Computed values

PdNiGeSi [Pmn21, no. 31]
functional: r2SCAN
formation energy from the elements: -0.4 eV per atom

Ta2NbGe6 [C222, no. 21]
functional: SCAN
remark: doubtful: it includes the strain energy of another functional's geometry
formation energy from the elements: -0.3 eV per atom

ZrTiO4 [C2/m]
functional: SevenNet-0+D3(BJ) (machine-learned potential)
formation energy from the elements: -3.2 eV per atom
measured: ZrTiO4 (Pbcn): formation enthalpy = -2024.1 kJ/mol (298 K)

HfZrO4 [P212121]
functional: PBE
remark: doubtful: it includes the strain energy of another functional's geometry
formation energy from the elements: -3.5 eV per atom

Al6SbP2As3 [P31m, no. 157]
functional: PET-OMAD-S+D3(BJ) (machine-learned potential)
formation energy from the elements: -0.3 eV per atom

InGaAlP3 [C2221, no. 20]
functional: SevenNet-l3i5 (machine-learned potential)
formation energy from the elements: -0.4 eV per atom

In8Se7S [Pm]
functional: PBE+D3(BJ)
formation energy from the elements: -0.5 eV per atom

AuCu3 [P-6m2, no. 187]
functional: MACE-MPA-0 (machine-learned potential)
formation energy from the elements: 0.1 eV per atom
measured: AuCu3 (phase not stated): formation enthalpy = -6.84 kcal/mol (298.15 K)